Computed values

Calculations on MoSe₄V (space group No. 187) with rev-vdW-DF2 yield a highest spin magnetic moment among all atomic sites of 0.833 Bohr magnetons.
Calculations on ordered Mg₀.₅Zn₀.₅O (space group No. 8) with DFT-PBEsol yield a calculated energy gap of 1.87 eV. When Mg0.5Zn0.5O (alloy) is measured, the band gap is 4.5 eV (film).
Calculations on TaW2ReSe8 (space group Pmm2) with r²SCAN+rVV10 (remark: doubtful) yield a highest spin magnetic moment among all atomic sites of 0.464 Bohr magnetons.
With MACE-MPA-0+D3(BJ) (machine-learned potential), we obtain for AgInSTe (space group No. 1) (ordered P1 structure with 58% unlike-atom pairs) an E_form of -0.31 eV per atom.